Calculated properties

r2SCAN run on DyGa2 (space group P6/mmm) finished: Dy 5d PDOS per atom integrated over occupied states = 2.0, occupied Dy 5d band center relative to the Fermi level = -2.10 eV, Ga 4s PDOS per atom integrated over occupied states = 0.9, occupied Ga 4s band center relative to the Fermi level = -7.30 eV, Ga 4p PDOS per atom integrated over occupied states = 2.3, occupied Ga 4p band center relative to the Fermi level = -2.89 eV
r2SCAN+rVV10 run on CsPa2Cl8 (space group #2) finished: Cs 5p PDOS per atom integrated over occupied states = 6.0, band center ε_5p − E_VBM of occupied Cs states = -9.58 eV, Pa 6d PDOS per atom integrated over occupied states = 1.6, Pa 5f PDOS per atom integrated over occupied states = 2.0, band center ε_5f − E_VBM of occupied Pa states = -1.23 eV, Cl 3p PDOS per atom integrated over occupied states = 5.3